When the reaction O-H* + Ru(tmm)(CO)3 → O-Ru(CO)3(tmm·H)* (Ru(tmm)(CO)3 = tricarbonyl(trimethylenemethane)ruthenium) at a full inhibitor layer of ethanol (bound by EtOH + OH* → C2H5O* + H2O; 4.1 per nm²), less one molecule per cell, on amorphous TiO2 with 4.1 OH per nm² (1.46 nm² cell, gas at 10 Pa) is calculated with transition-state theory on optB88-vdW//r2SCAN+rVV10 (remark: not checked against measurements; one patch of a glass that a learned potential made; the product can fall back, so it assumes a further step that takes 1 s; with estimated vibrations), the log10 of the net rate per site in s⁻¹, ignoring competing reactions (150 °C) is -7.9, the log10 of the net rate per site in s⁻¹, ignoring competing reactions (250 °C) is -8.9 and the log10 of the net rate per site in s⁻¹, ignoring competing reactions (350 °C) is -9.7.
When the reaction O-H* + HfI4 → O-HfI3* + HI on a-SiO2 with a surface OH coverage of 4.1 per nm² (lateral cell area 1.45 nm², under 10 Pa of gas) is calculated with transition-state theory on ωB97M-V//r2SCAN+rVV10 (remark: r2SCAN+rVV10 missed its lab check on sticking probabilities; one patch of a glass that a learned potential made; the adsorbed and transition states count from slightly different forms of the surface; the slab has a lower form), the log10 of the net rate per site in s⁻¹, ignoring competing reactions (150 °C) is 4.0, the log10 of the net rate per site in s⁻¹, ignoring competing reactions (250 °C) is 3.9, the log10 of the net rate per site in s⁻¹, ignoring competing reactions (350 °C) is 3.9 and the log10 of the net rate per site in s⁻¹, ignoring competing reactions (450 °C) is 3.9.
When the reaction [C4H10N]* + HfCp(NMe2)3 → NMe2* + [C4H10N]Hf(C5H5)(NMe2)2 (HfCp(NMe2)3 = (cyclopentadienyl)tris(dimethylamido)hafnium) at a full inhibitor layer of butylamine (bound by BuNH2 → C4H10N* + ½ H2; 6.1 per nm²), less one molecule per cell, on clean (111) surface of copper (lateral cell area 1.48 nm², under 10 Pa of gas) is calculated with transition-state theory on rev-vdW-DF2//r2SCAN+rVV10 (remark: not checked against measurements; a higher saddle may lie on the way; an inhibitor lifts off the surface, over an unknown barrier; from a constrained structure, not a true saddle; includes a rearrangement of the surface; the top may be a constrained point on the way into the layer; with estimated vibrations), the log10 of the net rate per site in s⁻¹, ignoring competing reactions (150 °C) is -29.7, the log10 of the net rate per site in s⁻¹, ignoring competing reactions (250 °C) is -24.5 and the log10 of the net rate per site in s⁻¹, ignoring competing reactions (350 °C) is -21.0.
We ran transition-state theory on rev-vdW-DF2//r2SCAN+rVV10 on the reaction MoCp2H2 → C10H11Mo* + H* (by C-H scission; MoCp2H2 = bis(cyclopentadienyl)dihydridomolybdenum) at a full inhibitor layer of bis(dimethylamino)dimethylsilane (bound by SiMe2(NMe2)2 → SiC4H12N* + C2H6N*; 1.3 per nm²) on clean (110) surface of tungsten (lateral cell area 1.48 nm², under 10 Pa of gas) (remark: not checked against measurements; an unconfirmed saddle; assumes that the H is carried off; other bonds change too; the inhibitors move aside, over an unknown barrier; the top may be a constrained point on the way into the layer; with estimated vibrations) and found that its log10 of the net rate per site in s⁻¹, ignoring competing reactions (150 °C) is -6.3, its log10 of the net rate per site in s⁻¹, ignoring competing reactions (250 °C) is -5.3 and its log10 of the net rate per site in s⁻¹, ignoring competing reactions (350 °C) is -4.6.
We ran transition-state theory on HSE06-D3(BJ)//r2SCAN+rVV10 on the reaction [C6H4N3]* + Mo(CO)6 → [C6H4N3]Mo(CO)5* + CO at a full inhibitor layer of benzotriazole (bound by benzotriazole + NH2* → C6H4N3* + NH3; 3.4 per nm²), less one molecule per cell, on amorphous Si3N4 with 4.3 NH2 and 4.3 NH per 100 Å² of surface (lateral cell area 1.16 nm², under 10 Pa of gas) (remark: not checked against measurements; an unconfirmed saddle; its edge-sharing tetrahedra may be unusually reactive; one patch of a glass that a learned potential made; the separated products may be too high; the slab has a lower form; with estimated vibrations) and found that its log10 of the net rate per site in s⁻¹, ignoring competing reactions (150 °C) is -7.9, its log10 of the net rate per site in s⁻¹, ignoring competing reactions (250 °C) is -6.4 and its log10 of the net rate per site in s⁻¹, ignoring competing reactions (350 °C) is -5.3.
When the reaction C6H9* + H* → BuCCH at a full inhibitor layer of 1-hexyne (bound by BuCCH + OH* → C6H9* + H2O; 5.0 per nm²) on a-HfO2 with a surface OH coverage of 6.7 per nm² (surface cell area 1.19 nm²) is calculated with transition-state theory on optB88-vdW//r2SCAN+rVV10 (remark: r2SCAN+rVV10 missed its lab check on layers' densities and losses; one patch of a glass that a learned potential made; the loss may only thin the layer; the reference surface relaxed to a lower form), the log10 of the net rate per site in s⁻¹, ignoring competing reactions (150 °C) is 7.6, the log10 of the net rate per site in s⁻¹, ignoring competing reactions (250 °C) is 8.7, the log10 of the net rate per site in s⁻¹, ignoring competing reactions (350 °C) is 9.5 and the log10 of the net rate per site in s⁻¹, ignoring competing reactions (450 °C) is 10.1.
We ran transition-state theory on optB88-vdW//r2SCAN+rVV10 on the reaction [C11H19O2]* + Ru(EtCp)2 → EtCp* + [C11H19O2]Ru(EtCp)* (Ru(EtCp)2 = bis(ethylcyclopentadienyl)ruthenium) at a full inhibitor layer of 2,2,6,6-tetramethyl-3,5-heptanedione (enol) (bound by Hthd → C11H19O2* + ½ H2; 1.9 per nm²) on clean (0001) surface of ruthenium (lateral cell area 1.57 nm², under 10 Pa of gas) (remark: not checked against measurements; from a constrained structure, not a true saddle; the final products' energy is unknown; with estimated vibrations) and found that its log10 of the net rate per site in s⁻¹, ignoring competing reactions (150 °C) is -67.2, its log10 of the net rate per site in s⁻¹, ignoring competing reactions (250 °C) is -54.7 and its log10 of the net rate per site in s⁻¹, ignoring competing reactions (350 °C) is -46.1.
We ran transition-state theory on r2SCAN+rVV10 on the reaction MoCl5 → MoCl4* + Cl* at a full inhibitor layer of trimethoxy(phenyl)silane (bound by SiPh(OMe)3 → SiC9H13O3* + ½ H2; 1.3 per nm²) on clean (110) surface of molybdenum (lateral cell area 1.54 nm², under 10 Pa of gas) (remark: not checked against measurements; an upper limit; other bonds change too; with estimated vibrations) and found that its log10 of the net rate per site in s⁻¹, ignoring competing reactions (250 °C) is 4.1, its log10 of the net rate per site in s⁻¹, ignoring competing reactions (400 °C) is 4.1 and its log10 of the net rate per site in s⁻¹, ignoring competing reactions (550 °C) is 4.0.
When the reaction Mo(cht)(CO)3 → C10H7MoO3* + H* (by C-H scission, on the surface's metal atoms; Mo(cht)(CO)3 = tricarbonyl(cycloheptatriene)molybdenum) at a full inhibitor layer of butanethiol (bound by BuSH → C4H9S* + ½ H2; 5.6 per nm²) on pristine TiN(100) (lateral cell area 1.78 nm², under 10 Pa of gas) is calculated with transition-state theory on optB88-vdW//r2SCAN+rVV10 (remark: not checked against measurements; from a constrained structure, not a true saddle; its electronic state is in doubt; other bonds change too; the final products' energy is unknown; the inhibitors move aside, over an unknown barrier; the reference layer relaxed to a lower form; with estimated vibrations), the log10 of the net rate per site in s⁻¹, ignoring competing reactions (150 °C) is -81.2, the log10 of the net rate per site in s⁻¹, ignoring competing reactions (250 °C) is -66.3 and the log10 of the net rate per site in s⁻¹, ignoring competing reactions (350 °C) is -56.1.
We ran transition-state theory on r2SCAN+rVV10 on the reaction HfCl4 → HfCl3* + Cl* on bare CoSi2(111) slab with a Si-Co-Si top trilayer (lateral cell area 1.10 nm², under 10 Pa of gas) (remark: this method missed its lab check on sticking probabilities; a higher saddle may lie on the way; an unconfirmed saddle; the product can fall back, so it assumes a further step that takes 1 s; with estimated vibrations) and found that its log10 of the net rate per site in s⁻¹, ignoring competing reactions (150 °C) is 0.7, its log10 of the net rate per site in s⁻¹, ignoring competing reactions (250 °C) is -1.8, its log10 of the net rate per site in s⁻¹, ignoring competing reactions (350 °C) is -3.6 and its log10 of the net rate per site in s⁻¹, ignoring competing reactions (450 °C) is -4.9.
When the reaction C5H9O2* + H* → tBuCOOH at a full inhibitor layer of pivalic acid (bound by tBuCOOH + OH* → C5H9O2* + H2O; 3.6 per nm²) on a-Al2O3 with a surface OH coverage of 7.2 per nm² (surface cell area 1.11 nm²) is calculated with transition-state theory on rev-vdW-DF2//r2SCAN+rVV10 (remark: r2SCAN+rVV10 missed its lab check on layers' densities and losses; one patch of a glass that a learned potential made; the loss may only thin the layer; the slab has a lower form), the log10 of the net rate per site in s⁻¹, ignoring competing reactions (150 °C) is 3.2, the log10 of the net rate per site in s⁻¹, ignoring competing reactions (250 °C) is 5.8, the log10 of the net rate per site in s⁻¹, ignoring competing reactions (350 °C) is 7.2 and the log10 of the net rate per site in s⁻¹, ignoring competing reactions (450 °C) is 8.1.
We ran transition-state theory on optB88-vdW//r2SCAN+rVV10 on the reaction HfCl4 → HfCl3* + Cl* at a full inhibitor layer of acetylacetone (enol) (bound by Hacac → C5H7O2* + H*; 2.6 per nm²) on clean TiSi2(001) with the C54 structure (lateral cell area 1.57 nm², under 10 Pa of gas) (remark: not checked against measurements; an unconfirmed saddle; other bonds change too; the inhibitors move aside, over an unknown barrier; the product can fall back, so it assumes a further step that takes 1 s; the slab has a lower form; with estimated vibrations) and found that its log10 of the net rate per site in s⁻¹, ignoring competing reactions (150 °C) is -17.4, its log10 of the net rate per site in s⁻¹, ignoring competing reactions (250 °C) is -16.7 and its log10 of the net rate per site in s⁻¹, ignoring competing reactions (350 °C) is -16.2.